Simulation summary

formula  space group  system  theory  remark  calculated band gap E_g [eV]
C8H6Te2  P21/c  at 1.5 GPa  PBE0-1/3  -  3.62
ordered TaPdGe0.5Si0.5  Pmc21  -  HSEsol  -  0.00
Zr4ZnSnC2  P-6m2  -  PBEsol  -  0.00
Zn5MgS4Se2  P3m1  at 3 GPa  evGW0@PBEsol  -  3.07
Hf2TaC2N  Imm2  -  HSE06  -  0.00
MnNaPO5  P-1  +4.5% shear strain between [001] and [010]  HSE06  -  2.34
RhMgCa2O6  R-3  -1.2% biaxial strain in the (0001) plane  PBEsol  not the ground state  0.00
Pb2MgSe3  Immm  +3% biaxial strain in the (001) plane  EV93  -  1.07